DD-PBE0 on HSE06 geometries gives a Mn atom occupying a Hf lattice site (Mn_Hf) in monoclinic hafnium oxide (charge -2, spin 5/2, about C1 symmetry, nucleus: O with 2 Hf at 1.98 to 2.05 Å and 1 Mn at 2.11 Å, 2.11 Å from the atom with the most spin) (remark: the sign means little, as η is near 1) an oxygen-17 quadrupole coupling constant (QCC) of 0.60 MHz.
r²SCAN on HSE06 geometries predicts that the Cu interstitial (Cuᵢ) in α-quartz silica in P3₂21 (charge +2, spin 1/2, about C1 symmetry, nucleus: O with 2 Si at 1.63 to 1.66 Å, 2.44 Å from the atom with the most spin) has an oxygen-17 quadrupole coupling constant (QCC) of -4.52 MHz and a spin-up minus spin-down electron count in the atom's Voronoi cell of 0.016 electrons.
r²SCAN on HSE06 geometries predicts that a vacancy of O in θ-Al2O3 in C2/m (charge +1, spin 1/2, on the O site with 3 Al at a mean 1.83 Å, about Cs symmetry, nucleus: O with 4 Al at 1.84 to 1.99 Å, 4.19 Å from the atom with the most spin) (remark: this charge is never the stable one) has an oxygen-17 quadrupole coupling constant (QCC) of -1.83 MHz and a spin-up minus spin-down electron count in the atom's Voronoi cell of 0.027 electrons.
r²SCAN on HSE06 geometries predicts that a Zn–Zn defect pair (Zn_Ga–Zn_Ga) in monoclinic IGZO in P2/m (Ga and Zn ordered in rows, charge 0, spin 1, about C2h symmetry, nucleus: O with 1 Zn at 1.93 Å and 3 In at 2.17 to 2.20 Å, 2.92 Å from the atom with the most spin, mean of 2 alike) has an oxygen-17 quadrupole coupling constant (QCC) of -1.44 MHz and a spin-up minus spin-down electron count in the atom's Voronoi cell of 0.067 electrons.